{"formula": "H interstitial in amorphous Ga-Zn-O (Ga:Zn = 1:5)", "case": "mean over sites", "xc": "hybrid DFT (HSE06)", "remark": "a learned potential made the glass; probably too shallow; leaves out levels buried in the valence band, so may be too shallow", "occupied H single-particle level referenced to the conduction band edge, charge -1 [eV]": -2.06}
{"formula": "interstitial H in a non-crystalline In-Ga-Zn mixed oxide (In:Ga:Zn = 2:1:2 by moles of metal)", "case": "mean over 7 sites with 1 In + 1 Zn around the site", "xc": "hybrid DFT (HSE06)", "remark": "a learned potential made the glass; probably too shallow; leaves out levels buried in the valence band", "occupied H single-particle level referenced to the conduction band edge, charge -1 [eV]": -1.79}
{"formula": "H interstitial in amorphous In-Ga-O (In:Ga = 1:1)", "case": "mean over 6 sites with 2 In around the site", "xc": "hybrid DFT (HSE06)", "remark": "a learned potential made the glass; probably too shallow; leaves out levels buried in the valence band", "occupied H single-particle level referenced to the conduction band edge, charge -1 [eV]": -2.31}
{"formula": "interstitial hydrogen in low-density amorphous InGaZnO4 (5.53 g/cm³)", "case": "mean over sites", "xc": "HISS", "remark": "a learned potential made the glass; leaves out levels buried in the valence band, so may be too shallow", "occupied H single-particle level referenced to the conduction band edge, charge -1 [eV]": -2.85}
{"formula": "interstitial H in amorphous In-Ga-Zn oxide (In:Ga:Zn = 1:4:1)", "case": "mean over sites", "xc": "HSE06 (relaxed in HSE06)", "remark": "a learned potential made the glass; probably too shallow; leaves out levels buried in the valence band, so may be too shallow", "occupied H single-particle level referenced to the conduction band edge, charge -1 [eV]": -2.47}
{"formula": "interstitial H in a non-crystalline In-Ga-Zn mixed oxide (In:Ga:Zn = 1:3:2 by moles of metal)", "case": "mean over sites", "xc": "hybrid DFT (HSE06)", "remark": "a learned potential made the glass; probably too shallow; leaves out levels buried in the valence band, so may be too shallow", "occupied H single-particle level referenced to the conduction band edge, charge -1 [eV]": -2.28}
{"formula": "interstitial H in a non-crystalline In-Ga-Zn mixed oxide (In:Ga:Zn = 2:2:1 by moles of metal)", "case": "mean over 5 sites with 1 In + 1 Zn around the site", "xc": "hybrid DFT (HSE06)", "remark": "a learned potential made the glass; probably too shallow; leaves out levels buried in the valence band", "occupied H single-particle level referenced to the conduction band edge, charge -1 [eV]": -2.04}
{"formula": "interstitial H in a non-crystalline In-Ga-Zn mixed oxide (In:Ga:Zn = 5:1:6 by moles of metal)", "case": "mean over sites", "xc": "HISS", "remark": "a learned potential made the glass; leaves out levels buried in the valence band, so may be too shallow", "occupied H single-particle level referenced to the conduction band edge, charge -1 [eV]": -2.50}